crystal, space group, method, remark, magnetic moment [μB per atom]
Ba2TmGaSe5, No. 36, r²SCAN, 4f moments left out, 0.0
Dy2Pd2Ge3, No. 63, r²SCAN, 4f moments left out, 0.0
Pd15MoSe32, No. 2, r²SCAN, the magnetic order is undecided, 0.1
NaRhSe2, No. 166, r²SCAN+rVV10, -, 0.0
Y4AgSe3, No. 65, r²SCAN, -, 0.0
La16Ga16O47Se, C2, HSE, -, 0.0
K2ZrGe2O7, C2/c, r²SCAN, -, 0.0
InSb2S4I, No. 12, HSE06+D3, -, 0.0
La2SnSb, No. 166, r²SCAN, -, 0.0
Y2Ni2Ag, No. 65, r²SCAN, -, 0.0
Cu5Ge2, Cmcm, revTPSS, -, 0.0
GdSeI, Pmmn, r²SCAN+rVV10, -, 0.0